{"compound": "C monomer on monolayer MoTe2", "method": "r²SCAN+rVV10", "remark": "the adatom is metastable, as it's lower once it enters or rearranges the surface", "adatom–Mo bond length (shortest) at the most stable site [Å]": 1.95, "z_ad − z_top(clean) at the lowest-energy site [Å]": -0.42, "Bader charge at the lowest-energy site [e]": -1.08, "magnitude of the adatom's Hirshfeld magnetic moment (spin only) at the lowest-energy site [μB]": 0.00}
{"compound": "rhenium adatom on molybdenum (110)", "method": "r²SCAN+rVV10", "nearest Mo neighbor distance in the transition-state geometry of the most favorable hop [Å]": 2.32, "transition-state height above the clean surface's topmost atom, for the lowest-barrier hop [Å]": 1.79, "net atomic charge from Bader analysis at the saddle of the easiest hop [e]": -0.53, "magnitude of the adatom's Hirshfeld magnetic moment (spin only) at the easiest hop's transition state [μB]": 0.00}